Al2Fe3(100) surface (Fdd2), thickness t = 6.4 Å; HSE06; computed band gap 0.0 eV
VZr2Te6 (C2/m), 2D slab, 1L nanosheet; HSE06+D3(BJ); computed band gap 0.0 eV
Ag4PtPdY6 (I4/mmm); MN15-L; computed band gap 0.0 eV
Ga3SeS2 (Cm), 2D slab, 1L nanosheet; HSE06+D3(BJ); computed band gap 3.2 eV
La6BiSe5 (C2/m), (010) surface, 19.5 Å film; HSE06; computed band gap 0.0 eV
Ga3InP3As (R3m); r2SCAN; computed band gap 0.8 eV
TaScS4 (P2/m), 2D slab, 3-layer; HSE06+D3; computed band gap 0.8 eV
IrLaAs2(11-20) surface (R-3m), thickness t = 6.1 Å; HSE06; computed band gap 0.0 eV